Compound; Space group; Case; Theory; Remark; Result
tetragonal Al₃PtRu₂; P4/mmm; -; PET-OMat-S (machine-learned potential); -; lowest zone-centre optic mode frequency (negative when imaginary) 85.22 cm⁻¹
trigonal AlO₃Pb; P-31m; -; MACE-MPA-0 (machine-learned potential); -; lowest zone-centre optic mode frequency (negative when imaginary) -86.62 cm⁻¹
trigonal MoN₆Nb₂Zr₃; P3m1; -; DFT (PBEsol); -; "lowest zone-centre optic mode frequency (negative when imaginary) 50.99 cm⁻¹; phonon-limited basal-plane resistivity at 300 K 83.31 μΩ cm; phonon-limited electrical resistivity ρ_c at 300 K 188.1 μΩ cm; EPC constant λ 0.825; electronic mean free path ℓ at 300 K 1.802 nm"
trigonal C₂MoSi₂Ta₃; P3m1; -; MACE-MPA-0 (machine-learned potential); -; lowest zone-centre optic mode frequency (negative when imaginary) 71.20 cm⁻¹
In2Ga3Al2Sb7; R3m; -; PET-MAD-S 1.6 (machine-learned potential); -; "lowest zone-centre optic mode frequency (negative when imaginary) 23.46 cm⁻¹; average lattice thermal conductivity at 300 K 12.13 W m-1 K-1; κ_L perpendicular to c at 300 K 13.88 W m-1 K-1; lattice thermal conductivity parallel to c (300 K) 8.657 W m-1 K-1; orientation-averaged phonon thermal conductivity at 300 K for isotopically pure material 12.27 W m-1 K-1"
rhombohedral CuRu₃Y₂; R-3m; -; MACE-MPA-0 (machine-learned potential); -; lowest zone-centre optic mode frequency (negative when imaginary) 70.69 cm⁻¹
paramontroseite O₂V; -; applied [001]–[100] shear of +5.4%; PET-OMat-S (machine-learned potential); doubtful: it relaxed to a cell whose proportions differ from the given one's by over 8%; lowest zone-centre optic mode frequency (negative when imaginary) 72.24 cm⁻¹
triclinic ordered CuHgScTe₀.₅S₂.₅; P1; -; PET-OMAD-S (machine-learned potential); -; lowest zone-centre optic mode frequency (negative when imaginary) 25.57 cm⁻¹
tetragonal Ga₂LaPdZn; I-4m2; -; PET-OMat-S (machine-learned potential); -; lowest zone-centre optic mode frequency (negative when imaginary) 30.55 cm⁻¹
CaF2-type NiSi₂; -; (110) in-plane biaxial strain of +2.25%; DFT (PBEsol); -; lowest zone-centre optic mode frequency (negative when imaginary) 277.3 cm⁻¹
rhombohedral ordered GaSe₀.₅S₀.₅; R3m; ε_[1-100] = +1%, uniaxial; HSE06+D3(BJ); -; lowest zone-centre optic mode frequency (negative when imaginary) 24.42 cm⁻¹
cubic InNi₃; Pm-3m; ε_[001] = -2.4%, uniaxial; DFT (PBEsol); -; lowest zone-centre optic mode frequency (negative when imaginary) 130.7 cm⁻¹